Computed values

Within PET-OMat-S (machine-learned potential), tetragonal LaCoNiP2 in I-4m2 (+2% isotropic strain within the (001) plane) is found to have a lowest optical phonon at the zone centre (negative if imaginary) of 113.9 cm⁻¹.

Within GGA-PBEsol, tetragonal BaSr5Mg2Ag4 in I4/mmm is found to have a lowest optical phonon at the zone centre (negative if imaginary) of 40.58 cm⁻¹.

rhombohedral SrIrGe2 in R-3m (+1.5% isotropic strain within the (0001) plane) was studied in r²SCAN, where its lowest optical phonon at the zone centre (negative if imaginary) equals 62.99 cm⁻¹.

tetragonal beryllia (BeO) in P42/mnm (+2% strain along [110], no Poisson relaxation) was studied in r²SCAN, where its lowest optical phonon at the zone centre (negative if imaginary) equals 194.5 cm⁻¹.

trigonal YScInN3 in P3m1 (-2.25% isotropic strain within the (10-10) plane) was studied in GGA-PBEsol, where its lowest optical phonon at the zone centre (negative if imaginary) equals 108.1 cm⁻¹, its mean lattice thermal conductivity at 300 K equals 11.20 W/(m K), its lattice thermal conductivity across the c axis at 300 K equals 12.58 W/(m K), its lattice thermal conductivity along the c axis at 300 K equals 8.421 W/(m K) and its mean lattice thermal conductivity at 300 K with a single isotope of each element equals 11.20 W/(m K).

Within MACE-MPA-0 (machine-learned potential), tetragonal GdSnC in P4/nmm is found to have a lowest optical phonon at the zone centre (negative if imaginary) of -173.9 cm⁻¹.

rhombohedral TaTe2H in R3m was studied in HSE06+D3, where its lowest optical phonon at the zone centre (negative if imaginary) equals 116.4 cm⁻¹.

orthorhombic Ca2MgPd2 in Immm was studied in r²SCAN, where its lowest optical phonon at the zone centre (negative if imaginary) equals 94.90 cm⁻¹.

Within WC, α′-Ag3In in Pm-3m is found to have a lowest optical phonon at the zone centre (negative if imaginary) of 102.2 cm⁻¹.

Within HSE, D022 tantalum trialuminide in I4/mmm (+2% (001) biaxial strain, out-of-plane dimension fixed) is found to have a lowest optical phonon at the zone centre (negative if imaginary) of 158.3 cm⁻¹.

monoclinic TaNbSi3As in Cm was studied in GGA-PBEsol, where its lowest optical phonon at the zone centre (negative if imaginary) equals 95.56 cm⁻¹.

Within PET-OMat-S (machine-learned potential), cubic V6InSb in Pm-3 is found to have a lowest optical phonon at the zone centre (negative if imaginary) of 83.70 cm⁻¹.

Within Stillinger-Weber (force field), trigonal CdZn5S5Se in P3m1 is found to have a lowest optical phonon at the zone centre (negative if imaginary) of 42.35 cm⁻¹.

rhombohedral La2Ge2Se in R-3m (at 8 gigapascals) was studied in LDA, where its lowest optical phonon at the zone centre (negative if imaginary) equals 116.0 cm⁻¹.

Within MACE-MPA-0+D3(BJ) (machine-learned potential), rhombohedral Ca2AsPS6 in R3 (-0.5% isotropic strain within the (0001) plane) is found to have a lowest optical phonon at the zone centre (negative if imaginary) of 58.09 cm⁻¹.

Within GGA-PBEsol, monoclinic AgZnBi in C2/m is found to have a lowest optical phonon at the zone centre (negative if imaginary) of 45.79 cm⁻¹.